Relaxed structures from a DFT study of these cases:
- an O vacancy with added H near the interface of Al2O3 on GaN(0001)
- an O vacancy near the interface of Al2O3 on GaN(0001)

They can include metastable forms and reference structures, such as a clean host or a free molecule. Learned potentials proposed many of the starting structures, and made any amorphous part.

A periodic cell (Al52Ga75H5N75O78, charge +3), relaxed in r2SCAN:
285
Lattice="11.4785 0 0 -0.4415 11.47 0 -0.3313 -0.3754 23.6772" pbc="T T T"
N 2.536 3.999 0.033
N 0.801 10.091 0.044
N 8.758 2.47 0.127
N 7.882 5.506 0.061
N 6.551 0.177 0.232
N 0.345 1.69 0.192
N 10.967 4.787 0.178
N 4.761 6.275 0.197
N 6.973 8.562 0.156
N 3.917 9.371 0.207
N 1.698 7.061 0.253
N 10.06 7.838 0.284
N 9.169 10.902 0.274
Ga 5.173 1.482 0.673
Ga 2.168 2.199 0.69
Ga 7.371 3.745 0.695
Ga 4.316 4.469 0.742
Ga 2.554 10.632 0.75
Ga 10.49 3 0.796
Ga 1.258 5.24 0.805
Ga 9.588 6.02 0.831
Ga 6.57 6.76 0.787
Ga 3.49 7.579 0.833
Ga 0.356 8.356 0.833
Ga 5.684 9.835 0.834
Ga 10.977 11.34 0.8
Ga 8.31 0.736 0.851
Ga 8.698 9.094 0.88
N 5.2 1.438 2.66
N 2.127 2.199 2.662
N 10.517 2.965 2.737
N 7.409 3.726 2.685
N 4.319 4.482 2.706
N 1.25 5.255 2.747
N 6.546 6.782 2.743
N 2.555 10.617 2.714
N 10.969 11.368 2.742
N 8.3 0.688 2.776
N 9.628 6.015 2.773
N 3.45 7.556 2.766
N 0.369 8.321 2.771
N 8.739 9.085 2.806
N 5.665 9.85 2.767
Ga 3.447 0.935 3.328
Ga 5.65 3.21 3.325
Ga 6.521 0.179 3.36
Ga 0.374 1.69 3.35
Ga 8.738 2.477 3.368
Ga 2.567 3.965 3.354
Ga 10.961 4.743 3.38
Ga 7.853 5.495 3.364
Ga 4.776 6.263 3.352
Ga 1.689 7.036 3.391
Ga 10.075 7.803 3.392
Ga 6.971 8.564 3.4
Ga 3.888 9.349 3.364
Ga 0.81 10.102 3.394
Ga 9.191 10.88 3.383
N 6.531 0.161 5.314
N 3.442 0.925 5.293
N 0.367 1.678 5.312
N 8.751 2.452 5.327
N 5.655 3.211 5.291
N 2.559 3.962 5.318
N 10.96 4.731 5.342
N 7.863 5.501 5.321
N 4.774 6.269 5.314
N 1.682 7.021 5.35
N 6.98 8.569 5.348
N 3.89 9.33 5.321
N 0.801 10.084 5.35
N 9.195 10.865 5.334
N 10.082 7.793 5.356
Ga 8.3 0.66 5.942
Ga 5.206 1.432 5.924
Ga 7.417 3.718 5.933
Ga 4.329 4.482 5.921
Ga 9.627 6 5.945
Ga 6.541 6.779 5.938
Ga 3.453 7.545 5.941
Ga 8.753 9.081 5.948
Ga 5.652 9.85 5.949
Ga 2.576 10.611 5.929
Ga 2.122 2.183 5.96
Ga 10.521 2.941 5.954
Ga 1.246 5.233 5.962
Ga 0.37 8.297 5.973
Ga -0.522 11.373 5.953
N -0.073 -0.115 7.918
N 8.305 0.635 7.904
N 5.204 1.428 7.88
N 2.114 2.17 7.94
N 10.525 2.921 7.928
N 7.422 3.712 7.894
N 4.323 4.49 7.88
N 1.239 5.215 7.948
N 9.627 5.986 7.92
N 6.554 6.79 7.897
N 3.445 7.536 7.913
N 8.768 9.073 7.911
N 5.65 9.848 7.913
N 2.581 10.6 7.88
N 0.381 8.277 7.979
Ga 6.529 0.173 8.532
Ga 3.459 0.895 8.525
Ga 8.74 2.417 8.504
Ga 5.643 3.21 8.477
Ga 2.587 3.949 8.543
Ga 10.942 4.704 8.539
Ga 7.845 5.495 8.511
Ga 4.791 6.271 8.495
Ga 1.719 6.974 8.543
Ga 10.054 7.772 8.493
Ga 6.992 8.585 8.509
Ga 3.884 9.327 8.525
Ga 0.834 10.108 8.495
Ga 0.353 1.643 8.587
Ga 9.203 10.855 8.555
N 8.722 2.404 10.447
N 5.632 3.231 10.421
N 4.805 6.292 10.435
N 6.498 0.211 10.499
N 3.448 0.868 10.487
N 2.607 3.936 10.529
N 10.904 4.681 10.532
N 7.829 5.498 10.507
N 10.08 7.742 10.514
N 7.018 8.621 10.462
N 3.873 9.319 10.481
N 0.867 10.058 10.469
N 9.23 10.845 10.519
N 0.34 1.595 10.612
N 1.706 6.929 10.654
Ga 0.393 8.273 10.789
Ga 7.397 3.677 10.999
Ga 9.579 5.958 11.04
Ga 5.655 9.88 11.035
Ga 5.164 1.493 11.097
Ga 2.147 2.135 11.076
Ga 10.442 2.876 11.1
Ga 4.381 4.531 11.062
Ga 6.542 6.836 11.081
Ga 3.513 7.546 11.122
Ga 8.779 9.091 11.114
Ga 8.288 0.632 11.175
Ga 1.207 5.091 11.175
Ga 2.597 10.58 11.184
Ga -0.495 11.212 11.24
H 8.289 0.546 12.712
O 7.29 3.409 12.839
O 1.991 1.894 12.948
O 4.746 2.024 12.906
O 0.987 4.39 12.896
O 4.742 4.782 12.933
O 6.705 7.266 12.878
O 3.91 7.495 12.934
O 5.43 9.911 12.868
O 10.268 2.711 13.025
O 9.128 8.928 12.957
O -0.16 10.452 12.988
O 9.356 6.185 13.144
O 2.65 10.752 13.103
H 10.217 6.62 13.242
Al 0.457 2.451 13.68
Al 5.633 3.395 13.726
Al 8.173 7.697 13.786
Al 5.38 8.303 13.816
Al 8.65 2.918 13.889
Al 4.043 6.06 13.95
Al 4.256 10.724 13.936
Al 3.356 2.01 14.111
Al 10.398 9.427 14.243
Al 1.138 11.086 14.237
Al 1.175 4.811 14.541
O 0.184 0.897 14.619
O 8.496 1.375 14.789
O 2.519 5.879 14.888
O 6.975 8.63 14.86
O 5.324 0.57 14.957
O 4.107 3.411 14.995
O 4.412 9.373 15.014
O 8.945 4.08 15.132
O 5.125 6.819 15.068
O 9.613 7.728 15.124
O 6.634 3.037 15.192
O 1.216 3.138 15.172
Al 9.443 5.765 15.186
O 0.547 9.636 15.237
O 2.864 0.696 15.258
Al 10.038 0.674 15.322
O -0.26 5.407 15.266
O 9.308 10.415 15.281
Al 6.855 1.219 15.584
O 7.563 6.012 15.652
Al 7.839 9.722 15.983
Al 6.477 7.337 16.172
Al 7.419 4.273 16.263
O 7.025 11.124 16.519
Al 4.311 0.865 16.567
Al 2.429 6.561 16.555
O 10.421 1.732 16.667
Al 0.721 2.218 16.697
Al 4.252 3.927 16.725
O 2.619 8.284 16.658
Al 4.095 9.188 16.696
Al 0.884 8.914 16.901
Al -0.163 5.365 17.095
O 9.634 5.988 17.06
O 0.75 6.874 17.104
O 7.866 8.362 17.122
O 6.019 1.508 17.189
Al 9.506 7.761 17.175
O 5.867 4.541 17.324
O 3.699 2.394 17.406
O 5.298 8.033 17.377
O 0.384 3.762 17.544
O 3.147 5.217 17.455
O 10.645 9.044 17.48
O 3.958 10.772 17.474
O 8.507 3.899 17.733
O 1.399 1.258 17.97
Al 9.477 2.478 17.958
Al 7.027 0.425 18.062
O 1.518 9.778 18.446
O 8.494 1.167 18.609
Al 9 5.444 18.751
Al 1.525 -0.05 19.133
O 9.641 7.326 19.092
Al 5.069 7.689 19.108
Al 3.474 2.363 19.187
Al 5.901 4.672 19.167
O 10.788 5.105 19.194
Al 10.246 9.372 19.217
O 5.872 10.855 19.273
O 10.527 2.295 19.384
Al 0.346 3.52 19.396
Al 2.932 5.34 19.432
O 4.655 6.01 19.412
O 3.732 8.819 19.404
O 8.649 10.198 19.371
Al 4.068 10.653 19.389
O -0.643 11.072 19.375
O 2.2 3.636 19.498
O 1.683 6.646 19.535
O 3.364 0.593 19.563
Al 9.841 0.553 19.658
O 4.94 3.277 19.711
O 7.513 5.24 19.713
Al 1.942 8.458 19.686
Al -0.193 6.738 19.859
O 6.501 8.146 19.941
Al 7.086 9.753 19.892
O 0.12 8.528 20.112
O 1.595 -0.287 21.132
O 0.489 3.691 21.279
O 3.071 5.16 21.328
O 3.973 10.623 21.321
O 9.332 0.682 21.389
O 6.77 2.088 21.352
O 3.437 2.28 21.475
O 10.727 6.286 21.528
O 2.048 8.655 21.497
Al 5.305 2.963 21.62
O 8.975 3.892 21.573
O 5.82 4.796 21.586
Al 3.157 0.447 21.692
Al 7.599 5.157 21.709
O 8.005 6.939 21.731
O 4.833 7.655 21.734
O 10.009 9.281 21.713
O 7.228 9.802 21.655
Al 2.235 3.652 21.805
Al 0.49 9.613 21.788
Al 8.369 2.161 21.929
Al 6.632 8.101 21.9
Al 10.595 4.527 22.016
Al 4.493 5.914 22.027
Al 3.668 9.011 22.039
Al 9.613 7.542 22.139
Al 8.766 10.517 22.132
H -0.019 1.29 22.848
H 6.261 -0.232 22.888
H 1.383 6.717 22.91
N 3.104 0.518 23.647
N 5.276 2.868 23.653

A periodic cell (Al52Ga75H5N75O78, charge +3), relaxed in r2SCAN:
285
Lattice="11.4785 0 0 -0.4415 11.47 0 -0.3313 -0.3754 23.6772" pbc="T T T"
N 2.543 3.999 0.035
N 0.808 10.093 0.046
N 8.764 2.469 0.134
N 7.89 5.506 0.066
N 6.557 0.179 0.241
N 0.35 1.691 0.201
N 10.974 4.787 0.179
N 4.768 6.275 0.199
N 6.98 8.564 0.163
N 3.924 9.373 0.209
N 1.704 7.062 0.256
N 10.066 7.838 0.29
N 9.174 10.903 0.282
Ga 5.178 1.484 0.674
Ga 2.173 2.2 0.691
Ga 7.378 3.747 0.697
Ga 4.322 4.471 0.744
Ga 2.558 10.634 0.747
Ga 10.495 3.003 0.801
Ga 1.263 5.24 0.805
Ga 9.595 6.02 0.832
Ga 6.577 6.76 0.787
Ga 3.496 7.58 0.832
Ga 0.362 8.358 0.834
Ga 5.689 9.836 0.838
Ga 10.982 11.339 0.805
Ga 8.316 0.737 0.858
Ga 8.705 9.095 0.883
N 5.202 1.44 2.668
N 2.126 2.202 2.668
N 10.516 2.967 2.747
N 7.412 3.727 2.693
N 4.319 4.484 2.712
N 1.25 5.257 2.749
N 6.547 6.783 2.747
N 2.555 10.619 2.716
N 8.302 0.691 2.789
N 9.63 6.016 2.777
N 3.45 7.557 2.769
N 0.371 8.322 2.775
N 8.741 9.087 2.814
N 5.666 9.852 2.776
N 10.969 11.37 2.752
Ga 3.445 0.936 3.329
Ga 5.652 3.214 3.327
Ga 6.522 0.181 3.365
Ga 0.373 1.693 3.355
Ga 8.739 2.479 3.379
Ga 2.566 3.968 3.359
Ga 10.963 4.747 3.385
Ga 7.855 5.497 3.367
Ga 4.777 6.265 3.355
Ga 1.689 7.036 3.394
Ga 10.078 7.803 3.394
Ga 6.973 8.563 3.403
Ga 3.886 9.349 3.364
Ga 0.81 10.102 3.397
Ga 9.191 10.88 3.392
N 6.529 0.164 5.329
N 3.435 0.927 5.298
N 0.361 1.683 5.323
N 5.652 3.216 5.298
N 2.552 3.967 5.327
N 10.957 4.735 5.348
N 7.861 5.504 5.326
N 4.771 6.272 5.321
N 3.883 9.33 5.323
N 8.748 2.455 5.35
N 1.676 7.021 5.356
N 10.079 7.792 5.359
N 6.979 8.568 5.356
N 0.796 10.083 5.356
N 9.19 10.866 5.353
Ga 5.197 1.439 5.921
Ga 7.411 3.729 5.942
Ga 4.322 4.487 5.925
Ga 6.539 6.777 5.949
Ga 3.445 7.543 5.944
Ga 5.645 9.845 5.943
Ga 2.57 10.612 5.931
Ga -0.079 -0.095 5.955
Ga 8.296 0.663 5.951
Ga 2.117 2.188 5.965
Ga 10.523 2.953 5.966
Ga 1.236 5.236 5.98
Ga 9.623 6.002 5.958
Ga 0.362 8.295 5.985
Ga 8.753 9.073 5.953
N -0.074 -0.112 7.925
N 8.297 0.638 7.948
N 5.188 1.437 7.881
N 2.104 2.175 7.947
N 10.524 2.94 7.95
N 7.412 3.729 7.909
N 4.311 4.492 7.884
N 9.618 5.989 7.925
N 6.548 6.788 7.909
N 3.431 7.533 7.917
N 8.767 9.062 7.923
N 5.635 9.844 7.911
N 2.57 10.601 7.884
N 1.221 5.218 7.97
N 0.366 8.274 7.988
Ga 6.486 0.165 8.496
Ga 3.442 0.897 8.528
Ga 8.739 2.452 8.482
Ga 5.632 3.219 8.484
Ga 4.781 6.272 8.501
Ga 10.047 7.754 8.541
Ga 6.983 8.584 8.511
Ga 3.866 9.32 8.523
Ga 0.826 10.097 8.506
Ga 9.217 10.832 8.528
Ga 0.346 1.649 8.596
Ga 2.575 3.956 8.554
Ga 10.919 4.731 8.596
Ga 7.854 5.513 8.557
Ga 1.704 6.978 8.564
N 5.623 3.234 10.426
N 4.786 6.293 10.438
N 6.465 0.209 10.509
N 3.439 0.864 10.486
N 8.718 2.425 10.466
N 2.597 3.938 10.537
N 7.84 5.515 10.538
N 10.062 7.734 10.545
N 7.003 8.633 10.456
N 3.853 9.315 10.475
N 0.849 10.052 10.475
N 9.22 10.845 10.545
N 0.328 1.596 10.616
N 10.866 4.712 10.588
N 1.689 6.931 10.671
Ga 8.274 0.63 10.82
Ga 0.366 8.268 10.837
Ga 7.377 3.714 11.017
Ga 5.622 9.853 11.035
Ga 5.132 1.514 11.117
Ga 2.14 2.136 11.08
Ga 10.454 2.901 11.121
Ga 4.37 4.536 11.077
Ga 6.526 6.835 11.084
Ga 3.494 7.543 11.135
Ga 8.764 9.066 11.137
Ga 1.186 5.09 11.192
Ga 2.581 10.574 11.188
Ga 9.557 5.987 11.317
Ga -0.485 11.217 11.263
O 7.28 3.328 12.828
H 7.254 11.146 12.762
O 1.985 1.857 12.939
O 4.721 2.019 12.921
O 1.009 4.322 12.898
O 4.764 4.777 12.944
O 6.639 7.322 12.855
O 3.897 7.515 12.939
O 5.408 9.964 12.866
H 8.261 0.128 12.981
O 10.261 2.678 13.024
O 9.073 8.945 12.966
O -0.184 10.441 12.993
O 2.628 10.722 13.088
O 9.187 6.153 13.184
Al 0.467 2.454 13.675
Al 8.175 7.614 13.74
Al 5.639 3.374 13.753
Al 5.379 8.34 13.825
Al 8.649 2.953 13.913
Al 4.077 6.079 13.946
Al 4.218 10.765 13.957
Al 3.318 2.039 14.132
Al 1.134 11.063 14.233
Al 10.388 9.364 14.251
Al 1.226 4.794 14.528
O 0.209 0.901 14.634
O 8.52 1.341 14.69
O 6.988 8.635 14.845
O 2.56 5.86 14.88
O 5.387 0.575 14.958
O 4.152 3.397 15.011
Al 9.529 5.787 14.986
O 4.409 9.4 15.014
O 9.004 4.093 15.142
O 5.126 6.851 15.076
O 9.667 7.762 15.127
O 2.93 0.655 15.224
O 6.707 3.046 15.192
O 1.294 3.111 15.162
O -0.206 5.383 15.235
O 0.566 9.619 15.227
Al 10.054 0.667 15.317
O 9.329 10.415 15.268
Al 6.902 1.226 15.59
O 7.577 6.034 15.615
Al 7.86 9.718 15.963
Al 6.504 7.349 16.159
Al 7.485 4.321 16.254
Al 2.452 6.548 16.547
O 7.092 11.15 16.52
Al 4.359 0.867 16.564
O 10.402 1.746 16.65
Al 0.716 2.21 16.684
Al 4.288 3.926 16.739
O 2.643 8.27 16.657
Al 4.111 9.187 16.697
Al 0.905 8.897 16.889
Al -0.165 5.358 17.048
O 9.651 5.986 17.022
O 0.773 6.855 17.085
Al 9.536 7.753 17.084
O 7.894 8.368 17.109
O 6.056 1.51 17.191
O 5.901 4.549 17.318
O 3.729 2.386 17.409
O 5.325 8.046 17.377
O 0.386 3.758 17.528
O 3.173 5.21 17.455
O 10.669 9.029 17.464
O 3.985 10.774 17.474
O 8.528 3.909 17.741
O 1.41 1.217 17.911
Al 9.494 2.49 17.973
Al 7.06 0.427 18.069
O 1.54 9.765 18.437
O 8.515 1.179 18.632
Al 9.023 5.477 18.729
Al 1.535 -0.062 19.105
O 9.66 7.325 19.084
Al 5.087 7.691 19.101
Al 3.5 2.364 19.19
Al 5.929 4.678 19.157
O 10.797 5.1 19.202
Al 10.248 9.345 19.189
O 5.889 10.857 19.272
O 10.566 2.284 19.379
Al 0.359 3.535 19.39
Al 2.95 5.339 19.425
O 4.675 6.012 19.412
O 3.749 8.819 19.409
O 8.662 10.195 19.377
Al 4.083 10.654 19.386
O -0.629 11.052 19.36
O 2.214 3.63 19.488
O 1.697 6.644 19.531
O 3.369 0.593 19.558
Al 9.867 0.544 19.661
O 4.964 3.284 19.71
O 7.537 5.25 19.712
Al 1.954 8.454 19.685
Al -0.183 6.735 19.853
O 6.512 8.147 19.949
Al 7.099 9.752 19.895
O 0.129 8.527 20.111
O 1.601 -0.287 21.129
O 0.506 3.696 21.279
O 3.087 5.155 21.324
O 3.983 10.627 21.322
O 9.353 0.682 21.394
O 6.78 2.082 21.363
O 3.453 2.281 21.471
O 10.741 6.287 21.532
O 2.057 8.655 21.498
Al 5.32 2.967 21.62
O 8.986 3.887 21.579
O 5.836 4.797 21.592
Al 3.162 0.447 21.685
Al 7.615 5.159 21.698
O 8.016 6.942 21.739
O 4.843 7.657 21.743
O 10.022 9.279 21.728
O 7.238 9.805 21.661
Al 2.247 3.652 21.804
Al 0.494 9.613 21.779
Al 8.382 2.158 21.932
Al 6.642 8.103 21.902
Al 10.607 4.528 22.012
Al 4.506 5.914 22.025
Al 3.677 9.013 22.037
Al 9.626 7.542 22.141
Al 8.779 10.515 22.136
H 6.27 -0.231 22.898
H -0.016 1.289 22.857
H 1.387 6.719 22.912
N 3.109 0.521 23.648
N 5.283 2.87 23.659

A periodic cell (Al52Ga75H5N75O78, charge +1), relaxed in r2SCAN:
285
Lattice="11.4785 0 0 -0.4415 11.47 0 -0.3313 -0.3754 23.6772" pbc="T T T"
N 7.863 5.502 0.039
N 0.797 10.092 0.047
N 8.739 2.462 0.118
N 2.527 4.008 0.065
N 10.955 4.785 0.132
N 6.539 0.173 0.237
N 0.336 1.689 0.197
N 4.751 6.269 0.18
N 6.964 8.559 0.153
N 3.904 9.366 0.192
N 1.683 7.062 0.254
N 10.045 7.837 0.295
N 9.158 10.898 0.29
Ga 5.161 1.487 0.673
Ga 2.158 2.2 0.702
Ga 7.353 3.743 0.682
Ga 4.312 4.466 0.749
Ga 10.475 3.007 0.78
Ga 1.229 5.24 0.805
Ga 9.576 6.006 0.81
Ga 6.56 6.754 0.779
Ga 3.479 7.574 0.826
Ga 0.343 8.357 0.839
Ga 5.668 9.829 0.833
Ga 2.547 10.631 0.751
Ga 10.968 11.339 0.811
Ga 8.298 0.734 0.86
Ga 8.684 9.09 0.891
N 5.183 1.434 2.665
N 2.11 2.193 2.673
N 10.499 2.962 2.729
N 7.394 3.721 2.68
N 4.306 4.479 2.712
N 1.227 5.252 2.746
N 6.532 6.779 2.738
N 2.539 10.614 2.712
N 8.286 0.683 2.786
N 9.611 6.007 2.758
N 3.435 7.554 2.76
N 0.352 8.32 2.772
N 8.722 9.083 2.814
N 5.647 9.845 2.769
N 10.952 11.365 2.75
Ga 3.43 0.926 3.344
Ga 5.639 3.205 3.335
Ga 6.505 0.176 3.37
Ga 0.352 1.687 3.364
Ga 8.723 2.475 3.378
Ga 2.548 3.964 3.362
Ga 10.94 4.739 3.391
Ga 7.84 5.488 3.368
Ga 4.761 6.261 3.356
Ga 1.671 7.032 3.396
Ga 10.056 7.793 3.396
Ga 6.955 8.559 3.413
Ga 3.867 9.347 3.376
Ga 0.795 10.1 3.405
Ga 9.177 10.874 3.408
N 6.513 0.16 5.321
N 3.419 0.91 5.307
N 0.342 1.667 5.325
N 8.734 2.447 5.337
N 5.642 3.201 5.299
N 2.537 3.957 5.322
N 10.936 4.725 5.347
N 7.846 5.491 5.324
N 4.756 6.265 5.311
N 1.659 7.017 5.344
N 10.057 7.784 5.349
N 3.862 9.334 5.327
N 0.78 10.079 5.348
N 6.962 8.565 5.359
N 9.179 10.856 5.36
Ga 5.181 1.424 5.948
Ga 4.312 4.475 5.924
Ga 6.525 6.768 5.95
Ga 3.429 7.542 5.947
Ga 8.281 0.658 5.965
Ga 2.1 2.173 5.973
Ga 10.503 2.937 5.982
Ga 7.402 3.713 5.963
Ga 1.22 5.234 5.984
Ga 9.607 6 5.975
Ga 0.341 8.295 5.989
Ga 8.742 9.063 5.985
Ga 5.627 9.849 5.959
Ga 2.536 10.601 5.978
Ga 10.949 11.356 5.995
N 8.282 0.635 7.925
N 5.167 1.417 7.898
N 2.089 2.156 7.938
N 10.509 2.911 7.949
N 7.408 3.704 7.924
N 4.311 4.476 7.871
N 9.603 5.988 7.935
N 6.533 6.775 7.898
N 3.423 7.539 7.896
N 0.343 8.273 7.943
N 8.758 9.048 7.95
N 5.621 9.855 7.911
N 2.517 10.586 7.931
N 1.209 5.219 7.955
N -0.517 11.325 7.956
Ga 5.623 3.196 8.509
Ga 2.567 3.939 8.524
Ga 4.759 6.266 8.485
Ga 6.952 8.578 8.501
Ga 3.853 9.326 8.535
Ga 6.498 0.174 8.561
Ga 3.417 0.885 8.575
Ga 0.339 1.622 8.619
Ga 8.731 2.412 8.551
Ga 10.901 4.707 8.575
Ga 7.835 5.497 8.565
Ga 1.673 7.017 8.57
Ga 10.082 7.749 8.599
Ga 0.782 10.026 8.643
Ga 9.19 10.851 8.562
N 5.617 3.208 10.447
N 4.775 6.282 10.412
N 6.949 8.625 10.445
N 6.467 0.227 10.521
N 3.395 0.865 10.534
N 8.733 2.395 10.506
N 2.6 3.916 10.485
N 7.803 5.497 10.543
N 1.705 6.966 10.533
N 3.842 9.334 10.477
N 9.207 10.835 10.524
N 0.323 1.567 10.62
N 10.868 4.697 10.56
N 10.076 7.718 10.585
N 0.787 9.933 10.618
Ga 8.75 9.041 10.944
Ga 7.382 3.674 11.038
Ga 1.229 5.162 10.976
Ga 2.107 2.15 11.144
Ga 10.476 2.879 11.141
Ga 4.362 4.522 11.057
Ga 6.489 6.83 11.088
Ga 3.475 7.546 11.071
Ga 5.598 9.902 11.065
Ga 8.264 0.614 11.179
Ga 5.108 1.491 11.184
Ga 2.519 10.553 11.208
Ga 9.534 5.982 11.262
Ga -0.512 11.19 11.296
Ga 0.377 8.117 11.458
H 8.313 0.41 12.722
O 1.157 4.926 12.815
O 7.314 3.316 12.864
O 4.809 4.786 12.897
O 6.536 7.383 12.858
O 3.872 7.517 12.884
O 8.866 9.079 12.946
O 5.302 10.037 12.885
O 4.681 1.968 12.99
O 1.844 2.328 12.981
O 10.421 2.973 13.094
O 9.078 6.225 13.136
O 2.521 10.789 13.092
H 8.417 9.919 13.157
O -0.312 10.625 13.151
Al 5.618 3.326 13.746
Al 0.594 3.481 13.739
Al 0.9 6.369 13.803
Al 8.04 7.598 13.759
Al 5.239 8.431 13.807
Al 8.745 2.937 13.886
Al 4.057 6.068 13.895
Al 4.123 10.963 13.98
Al 10.532 9.308 14.323
Al 1.14 11.089 14.321
Al 2.987 2.33 14.368
O 2.449 6.182 14.719
O 8.664 1.373 14.756
O -0.218 5.338 14.836
Al 9.449 5.793 14.903
O 6.935 8.679 14.868
O 5.582 0.519 15.015
O 4.158 3.599 14.975
O 4.253 9.475 14.99
O 8.985 4.103 15.132
O 5.052 6.881 15.086
O 9.671 7.755 15.065
O 0.454 0.719 15.232
O 3.131 0.679 15.158
O 6.685 3.034 15.221
O 0.672 9.518 15.229
O 9.35 10.345 15.245
O 1.465 3.075 15.264
Al 10.164 0.598 15.399
O 7.564 6.064 15.547
Al 7.044 1.24 15.616
Al 7.893 9.69 16.007
Al 6.464 7.355 16.139
Al 7.478 4.317 16.23
Al 2.501 6.558 16.443
Al 4.533 0.883 16.512
Al 0.712 2.068 16.618
Al -0.065 5.243 16.641
O 7.234 11.153 16.609
Al 4.333 3.994 16.7
Al 4.103 9.235 16.686
O 10.367 1.65 16.782
O 0.778 6.779 16.834
O 2.677 8.253 16.823
O 9.768 5.899 16.897
Al 0.948 8.864 16.893
Al 9.575 7.658 17.092
O 7.933 8.294 17.091
O 6.164 1.524 17.223
O 3.818 2.397 17.268
O 5.927 4.612 17.315
O 3.196 5.241 17.378
O 5.345 8.114 17.367
O 10.701 8.969 17.43
O 0.218 3.723 17.454
O 4.02 10.814 17.49
O 8.516 3.903 17.72
Al 9.509 2.511 18.019
Al 7.12 0.433 18.12
O 1.537 1.43 18.107
O 1.52 9.811 18.439
Al 9.062 5.397 18.701
O 8.506 1.232 18.751
Al 3.316 2.341 18.969
O 9.663 7.215 18.982
Al 5.072 7.713 19.079
Al 10.3 9.409 19.117
Al 1.566 -0.019 19.158
Al 5.895 4.669 19.168
Al 0.348 3.534 19.339
O 5.921 10.844 19.294
O -0.614 11.105 19.285
O 10.574 2.281 19.434
O 2.175 3.704 19.372
O 10.722 5.004 19.389
Al 2.93 5.357 19.376
O 4.647 6.037 19.383
O 1.655 6.664 19.44
O 3.744 8.847 19.433
O 8.696 10.173 19.359
Al 4.111 10.68 19.399
O 3.396 0.612 19.59
O 4.837 3.288 19.644
Al 9.886 0.579 19.687
O 7.535 5.219 19.696
Al 1.936 8.468 19.657
Al -0.217 6.696 19.828
O 6.505 8.133 19.939
Al 7.132 9.722 19.881
O 0.088 8.521 20.068
O 1.588 -0.284 21.122
O 6.741 2.098 21.331
O 0.536 3.664 21.285
O 3.049 5.171 21.3
O 3.975 10.636 21.339
O 9.347 0.669 21.412
O 3.414 2.301 21.532
Al 5.25 2.955 21.549
O 5.803 4.79 21.53
O 10.763 6.324 21.55
O 2.029 8.652 21.473
O 8.966 3.872 21.575
O 7.258 9.781 21.647
Al 3.157 0.471 21.686
Al 7.6 5.146 21.656
O 8.018 6.936 21.722
O 4.83 7.654 21.735
O 10.033 9.285 21.747
Al 2.238 3.664 21.846
Al 0.478 9.609 21.787
Al 8.346 2.155 21.915
Al 10.609 4.525 21.936
Al 6.634 8.09 21.895
Al 4.481 5.91 22.003
Al 3.657 9.01 22.017
Al 9.623 7.544 22.151
Al 8.778 10.508 22.15
H 6.247 -0.233 22.894
H -0.021 1.291 22.853
H 1.353 6.713 22.911
N 5.264 2.868 23.645
N 3.09 0.517 23.651
